Simulation summary

HSE06 run on tetragonal Ta2MoGa in P4/mmm, (110) surface, 4.7 Å thick finished: work function = 4.9 eV
r2SCAN run on YNi2Ga in P63/mmc, neutral Ni vacancy, 32-atom cell finished: mean outward shift of the defect site's first shell of neighbours = -0.003 Å, largest shift of a host atom = 0.142 Å